Computed values

Calculations on Ca$_{3}$MgCuSe$_{5}$ (Imm2) with HSE06 hybrid DFT yield a density of states N(E) averaged over approximately E$_{F}$ ± 0.4 eV of 0.256 states/eV per atom.
With r2SCAN meta-GGA, we obtain for Zr$_{2}$Rh$_{2}$InGa (Amm2) a density of states N(E) averaged over approximately E$_{F}$ ± 0.4 eV of 0.670 states/eV per atom and an enthalpy of mixing ΔH$_{mix}$ from the P$\bar{6}$m2 end members ZrRhGa and ZrRhIn of 24.13 meV per atom.
Calculations on a C atom occupying a N lattice site in LaPdGeN (P4/nmm) (1 in 8) with HSE06 hybrid DFT yield a density of states N(E) averaged over approximately E$_{F}$ ± 0.4 eV of 0.294 states/eV per atom.
With HSE06 hybrid DFT, we obtain for P substituting for Sb in Au3Sb2 (Ibam) (25% P) a density of states N(E) averaged over approximately E$_{F}$ ± 0.4 eV of 0.346 states/eV per atom.
Calculations on Chevrel-phase LaMo$_{6}$Se$_{8}$ with r2SCAN+SOC yield a density of states N(E) averaged over approximately E$_{F}$ ± 0.4 eV of 0.321 states/eV per atom.
With rev-vdW-DF2, we obtain for Ti substituting for Si in 1T-SiTe2 (P-3m1) (1 in 9) a density of states N(E) averaged over approximately E$_{F}$ ± 0.4 eV of 0.540 states/eV per atom.
With DFT (PBEsol), we obtain for a Hf atom occupying a Nb lattice site in ZrNb$_{2}$P (Cmcm) (1 in 12) a density of states N(E) averaged over approximately E$_{F}$ ± 0.4 eV of 0.596 states/eV per atom.
With HSE06 hybrid DFT, we obtain for ZrAuGe$_{2}$ (P4/nmm) a density of states N(E) averaged over approximately E$_{F}$ ± 0.4 eV of 0.363 states/eV per atom.
Calculations on ZrSi$_{2}$ (C2/c) with r2SCAN+SOC yield a density of states N(E) averaged over approximately E$_{F}$ ± 0.4 eV of 0.254 states/eV per atom.
Calculations on a neutral vacant Ti site (10-fold site) in Ti$_{3}$Ir$_{2}$Si$_{3}$ (Cmcm) (48-atom cell) with HISS yield a density of states N(E) averaged over approximately E$_{F}$ ± 0.4 eV of 0.411 states/eV per atom.
Calculations on a neutral vacant As site in Ni$_{9}$Ge$_{2}$As (P4/mmm) (48-atom cell) with DFT (PBEsol) yield a density of states N(E) averaged over approximately E$_{F}$ ± 0.4 eV of 0.813 states/eV per atom.
Calculations on a neutral vacant Lu site (site 1 of 3) in Lu$_{5}$Sn$_{3}$O (Fmmm) (36-atom cell) with DFT (PBEsol) yield a density of states N(E) averaged over approximately E$_{F}$ ± 0.4 eV of 0.500 states/eV per atom.
With vdW-DF3-opt2, we obtain for Ge substituting for Si in Hf3C2Si (P63/mmc) (25% Ge) a density of states N(E) averaged over approximately E$_{F}$ ± 0.4 eV of 0.261 states/eV per atom.
With AM05, we obtain for phi-AgIn$_{2}$ (I4/mcm) a density of states N(E) averaged over approximately E$_{F}$ ± 0.4 eV of 0.397 states/eV per atom.
Calculations on Cr$_{6}$AlP (Pm$\bar{3}$) with r2SCAN meta-GGA yield a density of states N(E) averaged over approximately E$_{F}$ ± 0.4 eV of 0.652 states/eV per atom.
Calculations on Sc$_{3}$Ni$_{4}$Ge$_{2}$Si$_{2}$ (Immm) with HSE06 hybrid DFT yield a density of states N(E) averaged over approximately E$_{F}$ ± 0.4 eV of 0.309 states/eV per atom.
Calculations on a neutral vacant Al site in Ba$_{2}$Al (I4/mmm) (27-atom cell) with HSE06 hybrid DFT yield a density of states N(E) averaged over approximately E$_{F}$ ± 0.4 eV of 0.788 states/eV per atom.
With r2SCAN meta-GGA, we obtain for a neutral Sc-on-Co antisite in Sc2CoGa (P4/mmm) (32-atom cell) a density of states N(E) averaged over approximately E$_{F}$ ± 0.4 eV of 0.532 states/eV per atom, a spin polarization ratio near the Fermi energy of 11.85 %, a net spin magnetisation per cell of 5.045 Bohr magnetons and a largest local spin magnetic moment μ$_{spin}$ of 1.503 Bohr magnetons.
Calculations on YRhGe (Pnma) with SOGGA11 yield a density of states N(E) averaged over approximately E$_{F}$ ± 0.4 eV of 0.508 states/eV per atom.
Calculations on a neutral vanadium-on-Ge antisite defect in V$_{6}$AlGe (Pm$\bar{3}$) (32-atom cell) with r2SCAN meta-GGA yield a density of states N(E) averaged over approximately E$_{F}$ ± 0.4 eV of 1.177 states/eV per atom, a spin polarization ratio near the Fermi energy of -8.64 %, a net spin magnetisation per cell of 7.186 Bohr magnetons and a largest local spin magnetic moment μ$_{spin}$ of 0.388 Bohr magnetons.
With rev-vdW-DF2, we obtain for Pt$_{5}$SSe$_{8}$Te (P3m1) a density of states N(E) averaged over approximately E$_{F}$ ± 0.4 eV of 0.319 states/eV per atom.
With DFT (PBEsol), we obtain for Sr$_{2}$CaPt$_{7}$Si$_{2}$ (C2/m) a density of states N(E) averaged over approximately E$_{F}$ ± 0.4 eV of 0.354 states/eV per atom.
Calculations on a Mn atom occupying a Si lattice site in Y$_{5}$Si$_{3}$ (P6$_{3}$/mcm) (1 in 12) with HSE06 hybrid DFT yield a density of states N(E) averaged over approximately E$_{F}$ ± 0.4 eV of 0.474 states/eV per atom, a spin polarization ratio near the Fermi energy of -7.34 %, a net spin magnetisation per cell of 1.704 Bohr magnetons and a largest local spin magnetic moment μ$_{spin}$ of 4.225 Bohr magnetons.
With HSE03, we obtain for a S atom occupying a C lattice site in rock-salt ZrC (Fm$\bar{3}$m) (1 in 16) a density of states N(E) averaged over approximately E$_{F}$ ± 0.4 eV of 0.151 states/eV per atom.